First-principles data

We ran HSE06 on Y2ZnGe2 in P4/mbm and found that its calculated energy band gap is 0.00 eV.